Within transition-state theory on optB88-vdW//r2SCAN+rVV10, HfCl4 adsorbed on a full inhibitor layer of p-toluidine (bound by toluidine → C7H8N* + ½ H2; 2.0 per nm²), less one molecule per cell, on bare W(110) (1.48 nm² cell, gas at 10 Pa) (remark: not checked against measurements; with estimated vibrations) is found to have a log10 of the equilibrium fractional coverage by the intact molecule, ignoring reactions (250 °C) of 0.0.
Within transition-state theory on rev-vdW-DF2//r2SCAN+rVV10, SiHCl3 adsorbed on amorphous SiO2 with a methylated surface, used as a model of SiOCH, having 2.8 Si-CH3 and 1.4 OH per square nanometer (lateral cell area 1.45 nm², under 10 Pa of gas) (remark: not checked against measurements; one patch of a glass that a learned potential made; the slab may have a lower form) is found to have a log10 of the equilibrium fractional coverage by the intact molecule, ignoring reactions (250 °C) of -8.3.
HfCl4 adsorbed on a full inhibitor layer of butanoic acid (bound by nPrCOOH + NH2* → C4H7O2* + NH3; 4.3 per nm²) on NH2/NH-terminated amorphous Si3N4 (4.3 NH2/nm², 4.3 NH/nm²) (lateral cell area 1.16 nm², under 10 Pa of gas) was studied in transition-state theory on rev-vdW-DF2//r2SCAN+rVV10 (remark: not checked against measurements; one patch of a glass that a learned potential made; the slab has a lower form; with estimated vibrations), where its log10 of the equilibrium fractional coverage by the intact molecule, ignoring reactions (250 °C) equals -6.2.
H2 adsorbed on a full inhibitor layer of aniline (bound by aniline → C6H6N* + ½ H2; 1.9 per nm²) on Ru (0001), bare (lateral cell area 1.57 nm², under 10 Pa of gas) was studied in transition-state theory on rev-vdW-DF2//r2SCAN+rVV10 (remark: r2SCAN+rVV10 missed its lab check on layers' densities and losses), where its log10 of the equilibrium fractional coverage by the intact molecule, ignoring reactions (250 °C) equals -6.7.
Within transition-state theory on optB88-vdW//r2SCAN+rVV10, HfCl4 adsorbed on a full inhibitor layer of ethanethiol (bound by EtSH + OH* → C2H5S* + H2O; 3.3 per nm²), less one molecule per cell, on amorphous HfO2 with 6.7 OH/nm² (lateral cell area 1.19 nm², under 10 Pa of gas) (remark: not checked against measurements; one patch of a glass that a learned potential made; with estimated vibrations) is found to have a log10 of the equilibrium fractional coverage by the intact molecule, ignoring reactions (250 °C) of 0.0.
Within transition-state theory on rev-vdW-DF2//r2SCAN+rVV10, bis(cyclopentadienyl)ruthenium adsorbed on bare (100) face of TiN (lateral cell area 1.16 nm², under 10 Pa of gas) (remark: not checked against measurements) is found to have a log10 of the equilibrium fractional coverage by the intact molecule, ignoring reactions (250 °C) of -6.9.
Within transition-state theory on r2SCAN+rVV10, tricarbonyl(1,3-cyclohexadiene)ruthenium adsorbed on amorphous Al2O3 with 7.2 OH per nm² (1.11 nm² cell, gas at 10 Pa) (remark: not checked against measurements; one patch of a glass that a learned potential made; the slab has a lower form) is found to have a log10 of the equilibrium fractional coverage by the intact molecule, ignoring reactions (250 °C) of -6.2.
H2O adsorbed on a full inhibitor layer of aniline (bound by aniline + OH* → C6H6N* + H2O; 2.7 per nm²) on amorphous TiO2 with 4.1 OH/nm² (lateral cell area 1.46 nm², under 10 Pa of gas) was studied in transition-state theory on HSE06-D3(BJ)//r2SCAN+rVV10 (remark: r2SCAN+rVV10 missed its lab check on layers' densities and losses; one patch of a glass that a learned potential made), where its log10 of the equilibrium fractional coverage by the intact molecule, ignoring reactions (250 °C) equals -6.5.